Simulation summary

## BaLaPd2Sb2 in No. 164
PET-OMat-S (machine-learned potential) results
remark: without LO-TO splitting
ω_max(Γ): 176 cm^-1